First-principles data

Within DFT-PBE, a freestanding sheet of SnPt3S2Se6 (uniaxially strained by +1.6% along a shortest lattice vector, transverse dimensions unchanged) is found to have an average nearest-neighbor distance of 2.494 Å, a thickness between the outermost atoms of 3.083 Å, a min. Se–1NN distance of 2.525 Å and a maximum distance from Se to its first-shell neighbors of 2.733 Å.

monoclinic Cu6Sn5 was studied in DFT (LDA), where its DOS near E_F (about ±0.4 eV) equals 0.316 states/eV per atom.

Within GFN1-xTB (tight binding), tetragonal Ga2Al3As5 (gallium aluminum arsenide) [I-4m2, no. 119] (-0.8% isotropic strain within the (001) plane) is found to have a strain energy of 0.740 meV per atom and a mean biaxial stress (tension positive) of -0.660 GPa.

Within HSE06@PBE, rhombohedral BaMgSe2 (barium magnesium selenide) [R-3m, no. 166] (2 GPa) is found to have a calculated band-gap energy of 2.5 eV.

Within DFT (LDA), hexagonal intermetallic ZrCu [P-6m2, no. 187] is found to have a DOS near E_F (about ±0.2 eV) of 0.943 states/eV per atom and a mean Fermi speed of 3.694 10⁵ m/s.

Within PBE0@PBE, GeS2-II (-1% isotropic strain within the (110) plane) is found to have a calculated smallest direct gap of 4.401 eV.

paraelectric hexagonal YMnO3 [P63/mmc, no. 194] was studied in LDA+U, where its magnetization M equals 0.8 μB/atom. As measured, YMnO3 (hexagonal, P63cm) has a saturation moment per atom of 0.04 μB (in a saturating field, average per Mn over oxygen-deficient strained film on Al2O3 with coexisting ferromagnetic and antiferromagnetic regions, SQUID magnetometry).

trigonal Al3N2P [P3m1, no. 156] was studied in DFT-r2SCAN (remark: doubtful: it includes the strain energy of another functional's geometry), where its heat of formation equals -1.0 eV/atom.